1. ordered Ga$_{2}$Te$_{0.5}$Se$_{2.5}$ in C2, no. 5, on the lattice of Sc4TeSe5: DFT-HSE06 theoretical band gap 0.00 eV
2. C14H10 in P21, at 4 GPa: HSE06+D3(BJ) theoretical band gap 3.29 eV
3. CaVNO2 in I4/mcm, on the lattice of CaTaNO2: PBEsol+DMFT theoretical band gap 0.00 eV
4. LaEuAg2Cu2Ge4 in C222, on the lattice of SrEuAg2Cu2Ge4: HSEsol theoretical band gap 0.00 eV
5. Ge3Bi2Te6 in R-3m: DFT-HSE06 theoretical band gap 0.97 eV; vs measured: band gap 0.24 eV (0 K)
6. Hf2S in P63/mmc, -0.8% uniaxial strain along [1-100]: DFT-HSE06 theoretical band gap 0.00 eV
7. AlCuW in Imma, no. 74: HSE12s theoretical band gap 0.00 eV
8. N$_{3}$Sb in R3, no. 146: DFT (LDA) theoretical band gap 0.56 eV
9. AlHfPd$_{6}$ in Amm2, no. 38: DFT-HSE06 theoretical band gap 0.00 eV
10. GeSb$_{2}$SeTe$_{3}$ in Pm, no. 6: DFT-HSE06 theoretical band gap 0.45 eV
11. Hf$_{3}$SSe$_{3}$Te$_{2}$ in Cm, no. 8, -0.8% biaxial strain in the (100) plane: MGGAC theoretical band gap 0.34 eV
12. Nb$_{5}$Te$_{2}$ in I4/mmm, no. 139: HSE06+D3(BJ) theoretical band gap 0.00 eV
13. LiCdI3 in C2/m, +1.6% uniaxial strain along [100]: CAM-B3LYP theoretical band gap 6.78 eV
14. B$_{3}$CFeMn$_{3}$ in Pm, no. 6: HISS theoretical band gap 0.00 eV
15. ordered Ga$_{0.875}$Al$_{0.125}$S in P3m1, no. 156, +1% biaxial strain in the (0001) plane: r2SCAN0 theoretical band gap 3.07 eV
16. α-molybdenum monoboride, -1.5% uniaxial strain along [001]: DFT-PBEsol theoretical band gap 0.00 eV; vs measured: unstrained MoB (α, I41/amd): band gap 0 eV (metallic, no gap)
17. Re$_{2}$Se$_{5}$Sn$_{2}$Te$_{3}$ in P3m1, no. 156, at 4 GPa: vdW-DF-C09 theoretical band gap 0.00 eV
18. FeIr$_{2}$Nb in Cmcm, no. 63: DFT-r2SCAN theoretical band gap 0.00 eV
19. CdPbSe$_{2}$ in P4/mmm, no. 123, on the lattice of PbHgSe2: DFT-HSE06 theoretical band gap 0.00 eV
20. Cr$_{3}$Ta$_{4}$ in I4/mmm, no. 139: DFT-PBEsol theoretical band gap 0.00 eV
21. Ti6Ga2O in Fm-3m: PBEsol0 (remark: doubtful) theoretical band gap 1.08 eV
22. B$_{8}$CrW in Pmn2$_{1}$, no. 31, at 8 GPa: DFT-HSE06 theoretical band gap 0.00 eV
23. Fe3Co4Mn3 in P3m1: DFT-HSE06 theoretical band gap 0.00 eV
24. wurtzite zinc selenide in P6$_{3}$mc, no. 186, -2.25% uniaxial strain along [1-100], other dimensions held: GW (G0W0 from HSE06) theoretical band gap 2.90 eV; vs measured: unstrained ZnSe (wurtzite, P63mc): band gap 2.8 eV